When W on an Al site at the Σ5 (310)[001] symmetric tilt grain boundary of θ-phase CuAl2 (Al substitutional site, 2.2 Å off the boundary plane, 1 solute/0.91 nm²) is calculated with r²SCAN (remark: not checked against measurements), the segregation energy relative to a substitutional site in bulk CuAl2 (negative = favorable segregation) is -0.01 eV.
We ran r²SCAN on Al substituting for Cu at the coincidence interface of Al-terminated θ-CuAl2(001) with Ta-terminated WC-type TaN(0001) (substituting on the most open Cu site, one antisite atom per 1.08 nm², matched at 3:15 surface cells, rotated by 15°, TaN strained by 0.1% and -3.7%) (remark: not checked against measurements; an idealized interface, with no sites tried inside the TaN) and found that its segregation energy relative to a substitutional site in bulk CuAl2 (negative = favorable segregation) is -0.47 eV.